First-principles data

When O vacancy with added N near the amorphous HfO2/amorphous SiO2 interface (1.2 Å into the amorphous HfO2 from interface 1) is calculated with HISS (remark: one site in one model; a nearby site is lower; a lower state of another sort isn't counted; a lower structure may be missing; the passivant doesn't stay bonded at the defect; includes a wider rearrangement of the stack; an unsure charge correction; not checked against measurements), the Eb(N) at EF = EV of a-HfO2 (vs. free N atom, Eb > 0 means bound) is 8.90 eV.

When O vacancy with added N near the amorphous HfO2/amorphous In3GaZn2O8 interface (6.4 Å into the amorphous In3GaZn2O8 from interface 1) is calculated with DFT-r2SCAN (remark: one site in one model; a lower structure may be missing; the defect moves or rebonds away from this site; includes a wider rearrangement of the stack; its depth differs with its charge; not checked against measurements), the Eb(N) at EF = EV of a-In3GaZn2O8 (vs. free N atom, Eb > 0 means bound) is 2.74 eV.